Computed values

formula	symmetry	case	functional	remark	result
reaction MoO2(acac)2* → MoO2(acac)* + acac* on Mo(110) precovered with 9.1 NH per nm²	-	1.75 nm² cell, acac: acetylacetonate	r2SCAN+rVV10//rev-vdW-DF2	the same calculation in rev-vdW-DF2 missed its lab check on clean surfaces' barriers; the layer rearranges into a higher form than its reference, and a lower one may exist; the layer has a lower arrangement that the search missed; the barrier may be too high, as the path starts above the reactants' lowest state; only an estimate, as no saddle converged	transition-state energy relative to the adsorbed reactant 2.53 eV
few-layer MoS2 (N = 3) with AbA CaC AcA stacking order	-	anion positions in capital letters, lowest atomic plane first	optB86b-vdW	not checked against measurements; this method probably binds layers somewhat too strongly	interlayer adhesion energy per interface 25.23 meV/Å^2
aluminium nitride (AlN)	-	defect pair of substitutional lithium on the aluminum site and substitutional sulfur on the nitrogen site (Li(Al)–S(N)), charge +1, spin 1, about Cs symmetry, nucleus: S with 3 Al at 2.22 to 2.25 Å and 1 Li at 2.27 Å, part of the defect, 3.03 Å from the atom with the most spin	r2SCAN on HSE06 geometries	the isotropic part lacks core polarization	³³S hfcc a_iso 30.4 MHz; b(³³S) [A∥ = a + 2b] 5.07 MHz
low quartz (silicon dioxide)	-	defect pair of substitutional aluminum on the silicon site and substitutional zirconium on the silicon site (Al(Si)–Zr(Si)), total spin moment of 2 μB in the +1 charge state and 1 μB in the 0 charge state, with a metastable structure in the +1 charge state	DD-r2SCAN	the same atoms are lower as another defect; such values missed their lab check	vertical emission energy for radiative electron capture at charge state +1 7.23 eV; vertical optical ionization energy, electron to the conduction band, initial charge state 0 10.36 eV; vertical emission energy for recombination of a valence band hole with the defect in charge state 0 0.22 eV; vertical photoionization energy for hole emission from charge state +1 3.35 eV
pristine (1-102) face of the α polymorph of Al2O3	-	ordered monolayer of the amine C10H6F17N (R-NH2 → RNH2*, R = 1H,1H,2H,2H-perfluorodecyl), 3-molecule cell, 3.08 molecules/nm²	optB88-vdW on rev-vdW-DF2 geometries	this kind of calculation missed its lab check; such changes were mostly too negative	surface-dipole contribution to the work function change on coating (vacuum-level step, no band bending) -1.05 eV
tetragonal titanium trialuminide (Al3Ti)	I4/mmm, tetragonal	unsupported (112) film with a thickness of 1.37 nm, made, Al3Ti-type (D0₂₂), slab of 6 atomic layers	r2SCAN	magnetic here, unlike the bulk, perhaps spuriously	geometry-optimised interlayer separation (layers 1 and 2 from the top) 2.275 Å; geometry-optimised interlayer separation (layers 2 and 3 from the top) 2.291 Å; geometry-optimised interlayer separation (layers 3 and 4 from the top) 2.281 Å
monoclinic hafnium dioxide	-	defect pair of substitutional tin on the hafnium site and substitutional titanium on the hafnium site (Sn(Hf)–Ti(Hf)), charge -1, spin 1/2, about C1 symmetry, nucleus: O with 1 Hf at 2.01 Å, 1 Sn at 2.02 Å and 1 Ti at 2.06 Å, 2.06 Å from the atom with the most spin	r2SCAN on HSE06 geometries	in a test radical the isotropic part was over 25% off the all-electron value	isotropic part of the ¹⁷O hyperfine tensor 2.15 MHz; axial component of the ¹⁷O hyperfine tensor, (A∥ − A_iso)/2 -0.60 MHz
amorphous phase of In-Ga-Zn-O with 3:1:1 cation stoichiometry	-	In atom (bonded to 5 O; to 6 O without the defect; 3.86 Å from the defect) at an O vacancy holding one H (charge -1; as H on metal; the missing O was bonded to 4 In; nearest metals In at 2.1 Å, In at 2.1 Å, In at 2.5 Å, In at 2.6 Å and In at 2.8 Å)	HSE06 on r2SCAN geometries	such values missed their lab check, which had only other elements; a learned potential made the glass; it may ionize in a larger cell; metals trap two of the electrons, and in HSE06 such forms are almost never as stable as charge +1; the sign means little, as η is near 1	QCC C_Q for In-115 -205 MHz
ε-TaN(10-11) surface reaction Ta(CH3)NCl2(ad) + H(ad) → TaNCl2(ad) + CH4(ad) (N termination)	-	-	harmonic transition-state theory on rev-vdW-DF2	this method missed its lab check on barriers	log10 of the forward rate constant in s⁻¹ at 200 °C, per site at unit coverages -4.7; log10 of the forward rate constant in s⁻¹ at 300 °C, per site at unit coverages -1.6; log10 of the forward rate constant in s⁻¹ at 400 °C, per site at unit coverages 0.5; log10 of the reverse rate constant in s⁻¹ at 300 °C, per site at unit coverages 1.2
amorphous In2O3	-	In atom (neighbours O at 2.08, 2.17, 2.17 and 2.34 Å; H at 1.76 Å; nearest metal In at 2.99 Å; 1.76 Å from the defect) at an O vacancy with one H 2.1 Å away (charge -1; as H on metal; the missing O was bonded to 3 In; the metals nearest to the vacant site are In at 1.6 Å, In at 1.8 Å, In at 2.1 Å, In at 3.6 Å and In at 3.8 Å)	HSE06 ΔSCF on r2SCAN geometries	not checked against measurements; a learned potential made the glass; it may ionize in a larger cell; metals trap two of the electrons, and in HSE06 such forms are almost never as stable as charge +1; without the cell's charged background, about 0.2 eV higher per unit of positive charge	EB(In 3d) − ⟨EB(In 3d, defect-free film)⟩ -0.05 eV
amorphous ternary oxide containing gallium and zinc in a mole ratio of 2 to 1	-	O atom (bonded to 3 Ga; 3.35 Å from the defect) at an O vacancy with one H 3.4 Å away (charge +1; as H on metal; the missing O was bonded to 2 Ga and 1 Zn; the metals nearest to the vacant site are Ga at 1.7 Å, Ga at 2.0 Å, Zn at 2.1 Å, Ga at 3.3 Å and Zn at 3.4 Å)	LAK on r2SCAN geometries	such values missed their lab check; a learned potential made the glass	C_Q (e²qQ/h) of ¹⁷O 5.24 MHz
2H-MoS2 (P63/mmc) with a substitutional C_S density of 7.7×10²⁰ cm⁻³ (2.08% of the S sublattice)	-	bulk layered compound, periodic impurities in the neutral charge state, lattice vectors from r2SCAN+rVV10 before doping, SOC off	HSE06 on r2SCAN+rVV10 geometries	not checked against measurements	calculated mean energy of the in-gap impurity band above the valence band maximum 1.02 eV; calculated lower edge of the in-gap impurity band relative to the VBM 1.00 eV; calculated E_max(in-gap impurity band) − Ev 1.07 eV; proportion of in-gap impurity band states occupied by electrons 0.0 %; C character of the in-gap impurity band 20 %; proportion of the impurity-induced gap states on the carbon atom's nearest neighbours 12 %
the reaction MoO2Br2* → MoO2Br* + Br* on Si-terminated tetragonal MoSi2(112) precovered with 6.5 CH3 per nm²	-	1.24 nm² cell	RPBE//rev-vdW-DF2	the layer has a lower arrangement that the search missed; the saddle has no imaginary mode on a rigid slab; the surface itself rearranges; the layer rearranges into a higher form than its reference, and a lower one may exist; may include a further rebuilding of the surface	TS energy vs. gas-phase reactant 1.67 eV; ΔΔE_TS (covered − clean, each vs. gas phase) 2.99 eV
atomic P on the Si-terminated (112) surface of tetragonal WSi2	-	1.2 P atoms per nm², energetically preferred site	BEEF-vdW on rescaled rev-vdW-DF2 geometries	the same calculation in rev-vdW-DF2 missed its lab check on pure metals	Ead of P with μ_P = E(PH3) − (3/2) E(H2) (gas-phase molecules, negative if exothermic) -1.03 eV
bare Pt(111) surface	-	ordered monolayer of the amine C10H6F17N (R-NH2 → RNH2*, R = 1H,1H,2H,2H-perfluorodecyl), 1-molecule cell, 3 molecules/nm²	r2SCAN+rVV10 on rev-vdW-DF2 geometries	this kind of calculation missed its lab check; such changes were mostly too negative	work function change upon coating -1.35 eV
gas-phase ligand exchange Cu(iPr-amd) + Al(N(CH3)2)3 → Cu(N(CH3)2) + Al(N(CH3)2)2(iPr-amd)	-	iPr-amd: N,N'-diisopropylacetamidinate	r2SCAN-D4//ωB97X-D3(BJ)	not checked against measurements	ΔH_rxn at 298 K -35.5 kJ/mol